At the r2SCAN+rVV10 level, Ba3Te (R-3m) shows a maximum spin moment within an atomic sphere of 0.06 μB.